Computed values

crystal	symmetry	system	theory	remark	result
amorphous Al$_2$O$_3$ with 7.2×10¹⁴ OH/cm²	-	reaction [C5H5N]* + MoO2Cl2 → [C5H5N]·MoO2Cl2 at a full inhibitor layer of pyridine (bound by pyridine → pyridine*; 0.9 per nm²), 1.11 nm² supercell, gas pressure 10 Pa	transition-state theory on r²SCAN+rVV10	not checked against measurements; one patch of a glass that a learned potential made; the slab has a lower form; with estimated vibrations	log10 of the net rate per site in s⁻¹ at 250 °C, for this reaction in the absence of competing ones -3.8; log10 of the net rate per site in s⁻¹ at 400 °C, for this reaction in the absence of competing ones -1.0; log10 of the net rate per site in s⁻¹ at 550 °C, for this reaction in the absence of competing ones -0.7
RuSiTa	Ima2	r2SCAN-relaxed structure, c < a < b	r²SCAN + SOC + Boltzmann transport with a constant mean free path	the same calculation in r2SCAN missed its lab check; so anisotropic that a polycrystal's value can lie far from the mean	n$_H$(295 K) from the magnitude of the mean Hall coefficient 1.16 ×10²² cm⁻³; Hall mobility per nm of mean free path at 295 K 2.00 cm²/Vs
the reaction Al(CH3)2Cl* + IrCl(CO)3* → Al(CH3)2Cl2* + Ir(CO)3* on Al/Ir-terminated IrAl(110)	-	-	harmonic transition-state theory on r²SCAN+rVV10//rev-vdW-DF2	the same calculation in rev-vdW-DF2 missed its lab check on barriers; only an estimate, as no saddle converged; further bonds break past the saddle	log₁₀(k$_1$/s⁻¹), forward step, per site with θ = 1 for each adsorbed reactant, T = 200 °C -2.6; log₁₀(k$_1$/s⁻¹), forward step, per site with θ = 1 for each adsorbed reactant, T = 300 °C 0.0; log₁₀(k$_1$/s⁻¹), forward step, per site with θ = 1 for each adsorbed reactant, T = 400 °C 1.8; common logarithm of the rate constant of the back reaction in s⁻¹ per site, at 300 °C and unit coverages -0.6
CH$_3$CHCHC/TiSi(210) adsorption system (Si-terminated surface, crystal axes chosen so that b < c < a)	-	-	RPBE//rev-vdW-DF2	the same calculation in rev-vdW-DF2 missed its lab check	formation energy ΔE$_f$ with respect to gaseous CH$_4$ and H$_2$ 4.74 eV
ethylenediamine-promoted hydrolytic cleavage of the Si–N bond of SiF$_3$-N(SiH$_3$)$_2$ (a cluster representing silicon nitride) in water	-	with 3 extra explicit water molecules and 1 M etchant, via an associative route	ωB97M-V/C-PCM//B3LYP-D4	this method missed its lab check	Gibbs free energy of association of the separated reactants into the reactant complex at 25 °C 23.8 kJ mol⁻¹; ΔG for forming the first intermediate, an adduct, from the separate reactants at 25 °C 3.7 kJ mol⁻¹; Gibbs free energy of the second intermediate (adduct) relative to the separated reactants at 25 °C -53.9 kJ mol⁻¹; free energy of the third transition state (Si–O bond forming, hydrogen transfer) with respect to the isolated reactants at 25 °C -12.1 kJ mol⁻¹; ΔG(separated reactants → adduct IM3) at 25 °C -24.7 kJ mol⁻¹; ΔG‡ of TS4 (H transfer) measured from the separated reactants at 25 °C -5.9 kJ mol⁻¹
calcium fluoride	Fm$\bar{3}$m	phosphorus substituting for calcium ($\mathrm{P_{Ca}}$)	r²SCAN with HSE06 band edges	an unsure finite-size correction; the host's gap may be too narrow	(+3/+1) transition level above the valence band 3.93 eV; (+3/+1) transition level below the conduction band 5.51 eV
HNMe2 adsorbed on bare monoclinic ZrO2(-111)	-	coverage 0.75 per nm², intact	rev-vdW-DF2//r²SCAN+rVV10	-	adsorption energy, defined as E(adsorbate/surface) − E(surface) − E(free adsorbate) -1.42 eV
SiH(NMe2)3 adsorbed on bare RuAl(110)	-	coverage 1.00 × 10¹⁴ cm⁻², molecular state	rev-vdW-DF2	at best metastable, as a reacted form is lower in r2SCAN+rVV10	length of the shortest adsorbate-to-surface N-Ru bond 2.33 Å
sixth intermediate in the aqueous cleavage of the Si-N bond of Si(NH2)2(OH)-NHSiH3 (a cluster model of silicon nitride) by acetic acid	-	3 further explicit waters, etchant at 1 mol/L, associative path; at this point: adduct	ωB97M-V/SMD//B3LYP-D4	-	Wiberg bond index of the Si–N bond to the leaving group 0.39; IAO charge on the central Si atom 1.74 e; IAO charge q(N) of the leaving atom -0.92 e
AlN(10-10), with one F on each top Al and one H on each top N, after replacing 2.2 N per nm² by 3 F each	-	0.93 nm² cell	r²SCAN+rVV10	a rebuilt layer, which a real surface needn't reach	HOMO level of the slab's upper half relative to vacuum -7.33 eV; vacuum-referenced CBM projected on the upper half of the slab -3.28 eV
amorphous solid ScAl	-	melt-and-quench method	PBEsol	not fully relaxed; a learned potential made the glass	minimum Al–Al nearest-neighbour separation 2.52 Å; minimum Al–Sc nearest-neighbour separation 2.66 Å; minimum Sc–Sc nearest-neighbour separation 2.82 Å
parallel-plate capacitor of wurtzite-type Al$_{0.67}$Sc$_{0.33}$N(0001) with both Pt(111) plates grounded	-	8 cation planes thick, ordered alloy with zigzag chains of the rarer cation, fcc Pt strained to fit the film, abrupt single-domain model, with Mg in place of all the outermost cations at its top interface, polarized away from the top interface, at the interface that the polarization points toward	r²SCAN+rVV10	not checked against measurements	area-normalised count of contacts from film aluminum to electrode platinum 10.9 per nm²; smallest interatomic separation between film-side Al and electrode-side Pt 2.51 Å; mean contact distance between the film's aluminum and the electrode's platinum atoms 2.70 Å; area-normalised count of contacts from film scandium to electrode platinum 14.5 per nm²; smallest interatomic separation between film-side Sc and electrode-side Pt 2.67 Å; mean contact distance between the film's scandium and the electrode's platinum atoms 3.14 Å
α-cristobalite SiO2(101) with 4.9 single silanols per nm²	-	reaction Zr-O-H* + HfCl4 → Zr-O-HfCl3* + HCl (next cycle's ligand exchange; following O-H* + ZrCl4 → O-ZrCl3* + HCl and then O-ZrCl3* + H2O → O-ZrCl2(OH)* + HCl and then O-ZrCl2(OH)* + H2O → O-ZrCl(OH)2* + HCl and then O-ZrCl(OH)2* + H2O → O-Zr(OH)3* + HCl; the grafted Zr is bonded to one O and one OH of the surface), 1.63 nm² cell	r²SCAN+rVV10	this method missed its lab check on barriers; a lower path may exist	E$_a$ from the adsorbed state 1.25 eV; E$_{TS}$ − E(separated reactants) -0.86 eV; reverse barrier from the adsorbed products 0.02 eV; overall barrier height, largest energy difference between any state and a later, higher one, counting desorption 1.45 eV
amorphous Si$_3$N$_4$ with 4.3 NH$_2$ and 4.3 NH per 100 Å² of surface	-	reaction N-H* + Hf(NMe2)4 → N-Hf(NMe2)3* + HNMe2 (Hf(NMe2)4 = tetrakis(dimethylamido)hafnium) at a full inhibitor layer of dichlorodimethylsilane (bound by SiMe2Cl2 + H* → SiC2H6Cl* + HCl; 2.6 per nm²), less one molecule per cell,, 1.16 nm² supercell, gas pressure 10 Pa	transition-state theory on ωB97M-V//r²SCAN+rVV10	not checked against measurements; its edge-sharing tetrahedra may be unusually reactive; one patch of a glass that a learned potential made; the slab has a lower form; with estimated vibrations	log10 of the net rate per site in s⁻¹ at 150 °C, for this reaction in the absence of competing ones -5.5; log10 of the net rate per site in s⁻¹ at 250 °C, for this reaction in the absence of competing ones -5.6; log10 of the net rate per site in s⁻¹ at 350 °C, for this reaction in the absence of competing ones -5.7
Y3Ni6Al2	Im-3m	r2SCAN structure	r²SCAN + SOC + Boltzmann transport with a constant relaxation time	the same calculation in r2SCAN missed its lab check on Hall coefficients for a constant mean free path; the mean Hall coefficient's sign depends on the scattering that is assumed	normal Hall coefficient at 295 K (low field, negative for n-type conduction) -0.673 ×10⁻¹⁰ m³/C
the reaction NH3* → NH2* + H* on Ir(111) precovered with 7.8 F per nm²	-	1.03 nm² cell	harmonic transition-state theory on r²SCAN+rVV10//rev-vdW-DF2	the same calculation in rev-vdW-DF2 missed its lab check on clean surfaces' barriers	log10 k$_f$(200 °C) in s⁻¹ -8.6; log10 k$_f$(300 °C) in s⁻¹ -4.8; log10 k$_f$(400 °C) in s⁻¹ -2.0; common logarithm of the rate constant of the back reaction in s⁻¹ per site, at 300 °C and unit coverages 5.1